* hexagonal Y₃IrGa₃Si₂ [P-62m]: DFT (r2SCAN) imaginary part of the dielectric constant due to interband transitions at 0.5 eV 26, imaginary part of the dielectric constant due to interband transitions at 0.75 eV 8.6, imaginary part of the dielectric constant due to interband transitions at 1 eV 7.8, imaginary part of the dielectric constant due to interband transitions at 1.25 eV 14, imaginary part of the dielectric constant due to interband transitions at 1.5 eV 17, imaginary part of the dielectric constant due to interband transitions at 2 eV 23
* Ba3Ca2Sb4 [C2/m]: r²SCAN+rVV10 imaginary part of the dielectric constant due to interband transitions at 0.5 eV 0.71, imaginary part of the dielectric constant due to interband transitions at 0.75 eV 1.2, imaginary part of the dielectric constant due to interband transitions at 1 eV 1.1, imaginary part of the dielectric constant due to interband transitions at 1.25 eV 0.93, imaginary part of the dielectric constant due to interband transitions at 1.5 eV 1.1, imaginary part of the dielectric constant due to interband transitions at 2 eV 6.0
* tetragonal Sc₄Ir₅Al [P4/mmm]: DFT (r2SCAN) imaginary part of the dielectric constant due to interband transitions at 3 eV 7.4, imaginary part of the dielectric constant due to interband transitions at 5 eV 17
* cubic LaAgAu₂ [Fm-3m]: DFT (r2SCAN) imaginary part of the dielectric constant due to interband transitions at 0.5 eV 45, imaginary part of the dielectric constant due to interband transitions at 0.75 eV 32, imaginary part of the dielectric constant due to interband transitions at 1 eV 29, imaginary part of the dielectric constant due to interband transitions at 1.25 eV 43, imaginary part of the dielectric constant due to interband transitions at 1.5 eV 21, imaginary part of the dielectric constant due to interband transitions at 2 eV 12
* cubic Ni₄AuSe₈ [F-43m]: DFT (r2SCAN) imaginary part of the dielectric constant due to interband transitions at 3 eV 9.2, imaginary part of the dielectric constant due to interband transitions at 5 eV 3.6
* half-Heusler MgPtSb [F-43m]: DFT (r2SCAN) imaginary part of the dielectric constant due to interband transitions at 0.5 eV 4.0, imaginary part of the dielectric constant due to interband transitions at 0.75 eV 6.7, imaginary part of the dielectric constant due to interband transitions at 1 eV 19, imaginary part of the dielectric constant due to interband transitions at 1.25 eV 7.2, imaginary part of the dielectric constant due to interband transitions at 1.5 eV 4.2, imaginary part of the dielectric constant due to interband transitions at 2 eV 2.2
* hexagonal Sr₂PdIn₃ [P6₃/mmc]: DFT (r2SCAN) imaginary part of the dielectric constant due to interband transitions at 0.5 eV 71, imaginary part of the dielectric constant due to interband transitions at 0.75 eV 32, imaginary part of the dielectric constant due to interband transitions at 1 eV 33, imaginary part of the dielectric constant due to interband transitions at 1.25 eV 33, imaginary part of the dielectric constant due to interband transitions at 1.5 eV 23, imaginary part of the dielectric constant due to interband transitions at 2 eV 11
* antiperovskite Sr₃PbO: r²SCAN+rVV10 imaginary part of the dielectric constant due to interband transitions at 3 eV 12, imaginary part of the dielectric constant due to interband transitions at 5 eV 4.3
* HfTa5Ru6 [Cmmm]: DFT (r2SCAN) imaginary part of the dielectric constant due to interband transitions at 0.5 eV 93, imaginary part of the dielectric constant due to interband transitions at 0.75 eV 51, imaginary part of the dielectric constant due to interband transitions at 1 eV 33, imaginary part of the dielectric constant due to interband transitions at 1.25 eV 24, imaginary part of the dielectric constant due to interband transitions at 1.5 eV 21, imaginary part of the dielectric constant due to interband transitions at 2 eV 20
* Ca3IrIn3Sn2 [P-62m]: DFT (r2SCAN) imaginary part of the dielectric constant due to interband transitions at 3 eV 13, imaginary part of the dielectric constant due to interband transitions at 5 eV 5.7
* Zr2Rh [Pnma]: DFT (r2SCAN) imaginary part of the dielectric constant due to interband transitions at 0.5 eV 55, imaginary part of the dielectric constant due to interband transitions at 0.75 eV 40, imaginary part of the dielectric constant due to interband transitions at 1 eV 36, imaginary part of the dielectric constant due to interband transitions at 1.25 eV 33, imaginary part of the dielectric constant due to interband transitions at 1.5 eV 27, imaginary part of the dielectric constant due to interband transitions at 2 eV 19
* hexagonal Ti₄CuC₂S [P-6m2]: DFT (r2SCAN) imaginary part of the dielectric constant due to interband transitions at 3 eV 14, imaginary part of the dielectric constant due to interband transitions at 5 eV 11